First-principles data

AuCuSn2 in C2/m, no. 12 (-1% uniaxial strain along [001]) was studied in GGA-PBE, where its longest distance from Au to its first shell of neighbours equals 2.871 Å and its mean transverse strain equals 0.266 %.